Calculated properties

C$_{18}$H$_{32}$MnN$_2$O$_8$P$_2$ (space group P$\bar{1}$)
functional: r2SCAN+rVV10
avg. Bader vol. (N): 13.8 Å^3
avg. Bader vol. (H): 5.8 Å^3
avg. Bader vol. (Mn): 10.0 Å^3
avg. Bader vol. (C): 10.0 Å^3
avg. Bader vol. (P): 3.5 Å^3
avg. Bader vol. (O): 16.9 Å^3